Calculated properties

Within r2SCAN, V2NiPt8 [Immm, orthorhombic] is found to have a nearest neighbours (V–Pt) of 2.57 Å and a nearest neighbours (Ni–Pt) of 2.59 Å.
Within r2SCAN+rVV10, Cs2NaAmI6 [Fm-3m, cubic] is found to have a nearest neighbours (Am–I) of 3.05 Å, a nearest neighbours (Na–I) of 3.06 Å and a nearest neighbours (Cs–I) of 4.32 Å.
C4H14B5NO11 [P-1, triclinic] was studied in r2SCAN+rVV10, where its nearest neighbours (H–O) equals 0.98 Å, its nearest neighbours (H–N) equals 1.03 Å, its nearest neighbours (C–H) equals 1.09 Å, its nearest neighbours (B–O) equals 1.36 Å and its nearest neighbours (C–O) equals 1.42 Å.
Within r2SCAN, BiMgIn2O6 [R3, rhombohedral] is found to have a nearest neighbours (Mg–O) of 2.11 Å, a nearest neighbours (In–O) of 2.13 Å and a nearest neighbours (Bi–O) of 2.21 Å.
Within r2SCAN, CoNi14Ru [Amm2] is found to have a nearest neighbours (Co–Ni) of 2.46 Å, a nearest neighbours (Ni–Ni) of 2.46 Å and a nearest neighbours (Co–Ru) of 2.48 Å.
Within r2SCAN, La2Ni4AuGe3 [P-4m2, tetragonal] is found to have a nearest neighbours (Ni–Ge) of 2.36 Å, a nearest neighbours (Ni–Au) of 2.51 Å and a nearest neighbours (La–Ni) of 3.20 Å.
Ra2GdNbO6 [Fm-3m, cubic] was studied in r2SCAN, where its nearest neighbours (Nb–O) equals 2.01 Å, its nearest neighbours (Gd–O) equals 2.29 Å and its nearest neighbours (Ra–O) equals 3.04 Å.
Pt3Bi2Te2 [C2/m, monoclinic] was studied in r2SCAN, where its nearest neighbours (Pt–Te) equals 2.70 Å and its nearest neighbours (Pt–Bi) equals 2.82 Å.
CaCuZn11 [C2/m, monoclinic] was studied in r2SCAN, where its nearest neighbours (Cu–Zn) equals 2.52 Å, its nearest neighbours (Zn–Zn) equals 2.52 Å and its nearest neighbours (Ca–Zn) equals 3.12 Å.
Within r2SCAN+U, Cr6O11 [P-1, triclinic] is found to have a nearest neighbours (Cr–O) of 1.85 Å.
Ti2Ni [I4/mcm] was studied in r2SCAN, where its nearest neighbours (Ni–Ni) equals 2.48 Å and its nearest neighbours (Ti–Ni) equals 2.57 Å.
Within r2SCAN, CrFeNi2 [I-4m2, tetragonal] is found to have a nearest neighbours (Cr–Ni) of 2.52 Å and a nearest neighbours (Fe–Ni) of 2.52 Å.
Within r2SCAN, MnCoSi [P-62m, hexagonal] is found to have a nearest neighbours (Co–Si) of 2.26 Å and a nearest neighbours (Mn–Si) of 2.49 Å.
Tl6OSe2 [C2/m] was studied in r2SCAN+rVV10, where its nearest neighbours (Tl–O) equals 2.44 Å and its nearest neighbours (Tl–Se) equals 2.97 Å.
Within r2SCAN+rVV10, C12H6F6N2O [C2/c] is found to have a nearest neighbours (C–H) of 1.08 Å, a nearest neighbours (C–N) of 1.32 Å, a nearest neighbours (C–F) of 1.34 Å and a nearest neighbours (C–O) of 1.37 Å.
Within r2SCAN, Sc2MnFeGe2C [Cm, monoclinic] is found to have a nearest neighbours (Fe–C) of 1.84 Å, a nearest neighbours (Mn–C) of 1.85 Å, a nearest neighbours (Fe–Ge) of 2.38 Å, a nearest neighbours (Mn–Ge) of 2.39 Å and a nearest neighbours (Sc–C) of 2.39 Å.
LiIr3 [Imm2, orthorhombic] was studied in r2SCAN, where its nearest neighbours (Li–Ir) equals 2.58 Å.
Pd6Cu5Si [Cmmm, orthorhombic] was studied in r2SCAN, where its nearest neighbours (Pd–Si) equals 2.48 Å and its nearest neighbours (Pd–Cu) equals 2.52 Å.
Within r2SCAN, Hf2Rh5As [Pbam, orthorhombic] is found to have a nearest neighbours (Rh–As) of 2.54 Å and a nearest neighbours (Hf–Rh) of 2.70 Å.
Within r2SCAN, K2ScPuO4 [P2/m] is found to have a nearest neighbours (Sc–O) of 2.15 Å, a nearest neighbours (Pu–O) of 2.35 Å and a nearest neighbours (K–O) of 2.70 Å.
Within r2SCAN+rVV10, Cs2HgSn3Se8 [P2_12_12_1, orthorhombic] is found to have a nearest neighbours (Sn–Se) of 2.48 Å, a nearest neighbours (Hg–Se) of 2.66 Å and a nearest neighbours (Cs–Se) of 3.63 Å.
C12H16BrNO3 [P-1, triclinic] was studied in r2SCAN+rVV10, where its nearest neighbours (C–H) equals 1.08 Å, its nearest neighbours (C–O) equals 1.21 Å, its nearest neighbours (C–N) equals 1.40 Å and its nearest neighbours (C–Br) equals 2.00 Å.
Li6BiSb [R-3m, rhombohedral] was studied in r2SCAN, where its nearest neighbours (Li–Li) equals 2.84 Å, its nearest neighbours (Li–Sb) equals 2.84 Å and its nearest neighbours (Li–Bi) equals 2.88 Å.
Within r2SCAN+rVV10, Rb2K3InI6 [C2/m] is found to have a nearest neighbours (K–I) of 3.48 Å, a nearest neighbours (In–I) of 3.53 Å and a nearest neighbours (Rb–I) of 3.59 Å.